At the HSE12+SOC level, a (11$\bar{2}$0) surface slab of Ba$_6$Pd$_2$Zn (~8 Å thick, indexed on the ordered crystal's axes) (remark: doubtful: this k-mesh is coarse for a metal) shows a work function of 2.2 eV. At the r²SCAN+D3(BJ) level, an ultrathin sheet of monoclinic SbGaSe$_2$Te [Pm] (2L) (remark: doubtful) shows an ionization energy of 5.8 eV. According to r2SCAN, cubic EuPtGe [P2$_1$3] has a density of states within about 0.4 eV of the Fermi level of 2.298 states/eV per atom, a spin polarisation near the Fermi level of 90.00 % and a largest spin moment on one atom of 6.868 μB. According to PBEsol, P substituting for Se (site 1 of 3) in Zn7S4Se3 [R3m] (1 in 9) has a substitution energy of 1.7 eV. According to PBEsol, a (110) surface slab of Zr$_3$Fe$_2$Rh (slab thickness ca. 9 Å, Miller indices {110} in the underlying cubic lattice, Ni substitution at the outermost Fe positions) has a work function of 3.8 eV. At the PET-OMat-S (machine-learned potential) level, the (001) monoclinic NiTi surface [P2$_1$/m] (4.6 Å thick film) shows a surface energy of 1.6 J/m2. According to HSE12s, an ultrathin sheet of trigonal Sn$_2$Se$_3$ [P$\bar{3}$m1] (2L) has a density of states within about 0.2 eV of the Fermi level of 0.328 states/eV per atom. According to HSE06, a neutral Zr-on-Hf antisite (site 1 of 2) in Hf3ZrO8 [P-42m] (24-atom cell) has a computed widest gap near the Fermi level of 6.056 eV and a computed gap between filled and empty levels of 6.056 eV. According to PET-MAD-S 1.6 (machine-learned potential), monoclinic FrK$_2$AgAu$_2$Bi$_2$ [C2/m] has a shear modulus (Hill average) of 10.04 GPa, a Young's modulus (Hill average) of 25.73 GPa, a highest zone-centre vibration of the computed cell of 167.4 cm⁻¹, an energy of mixing from FrK2Au3Bi2 and FrK2Ag3Bi2 in the R-3m structure of -8.217 meV/atom, a Poisson's ratio (Hill average) of 0.282 and a longitudinal speed of sound in a polycrystal of 2.122 km/s. According to r2SCAN, a neutral Zn monovacancy (site 3 of 3) in monoclinic MgAu$_6$Zn$_5$ [C2/m] (relative to the pure elements, supercell of 24 atoms) has a defect formation energy of 0.6 eV. At the r2SCAN level, neutral Yb on the Hg site in cubic YbHg [Pm$\bar{3}$m] (32-atom simulation cell, Yb-rich chemical potentials) shows a defect formation energy of 0.2 eV. According to r2SCAN, a neutral native Sb interstitial in rhombohedral TlSbO$_3$ [R$\bar{3}$] (30-atom host supercell) has a largest shift of a host atom of 1.984 Å. According to DD-PBE0, RbGd2CuS4 [Cmcm] has a computed widest gap near the Fermi level of 1.643 eV, a computed gap between filled and empty levels of 1.643 eV and a largest spin moment on one atom of 6.832 μB. According to LDA, a neutral Pt monovacancy in β-PtO$_2$ [Pnnm] (24-atom host supercell) (remark: doubtful: the moment doesn't fit the electron count, so bands are partly filled on this k-mesh) has a net spin moment of the cell of 2.401 μB and a largest spin moment on one atom of 0.249 μB. According to BEEF-vdW, trigonal In$_{15}$FeSe$_{16}$ [P3m1] (remark: doubtful: the moment doesn't fit the electron count, so bands are partly filled on this k-mesh) has a largest spin moment on one atom of 3.413 μB. At the HSE06 level, the (001) surface of SiO2 [P21/c] (4.1 Å film) shows an electron affinity of 2.2 eV. In experiments on SiO2 (amorphous), the electron affinity is 0.9 eV (300 K, approximate). At the r2SCAN level, the (110) tetragonal PtGaAl$_4$ surface [I4$_1$/amd] (6.3 Å thick film) shows a work function of 4.7 eV. At the rev-vdW-DF2 level, the (110) cubic La$_2$IrPd surface [Fm$\bar{3}$m] (5.0 Å thick film) (remark: doubtful: it includes the strain energy of another functional's geometry) shows a surface energy of 0.9 J/m2. According to HSE06, substitutional Mn on the Cr site in tetragonal CrPt$_2$Pd [P4/mmm] (substituted fraction x = 1/8) (remark: doubtful: it includes the strain energy of another functional's geometry) has a substitution energy of -0.9 eV. According to HSE06, substitutional Rh on the Fe site in trigonal K$_3$NaFe$_2$O$_8$ [P$\bar{3}$m1] (substituted fraction x = 1/6) (remark: doubtful: the run may have ended in a false, metastable or unconverged electronic or spin state) has a computed widest gap near the Fermi level of 1.632 eV, a computed gap between filled and empty levels of 1.632 eV and a net spin moment of the cell of 9 μB. According to HSE06, the (001) tetragonal Ir$_2$NiO$_6$ surface [P4$_2$/mnm] (13.9 Å thick film) has a largest spin moment on one atom of 1.708 μB. At the HSE06 level, substitutional Sb on the S site in monoclinic Ag$_2$SO$_3$ [P2$_1$/c] (substituted fraction x = 1/8) shows a computed widest gap near the Fermi level of 2.359 eV, a computed gap between filled and empty levels of 1.109 eV, a net spin moment of the cell of 1 μB and a largest spin moment on one atom of 0.270 μB. Measurements on undoped Ag2SO3 (P21/c) find an optical gap of 3.31 eV (powder, UV-vis diffuse reflectance). At the r²SCAN+rVV10 level, a sheet of AgInP2Se6 [P-31c] (2 layers) shows a computed smallest direct gap of 1.384 eV. According to HSE06, Sn2Si5 [C2/m] has a volume of 24 Å³/atom.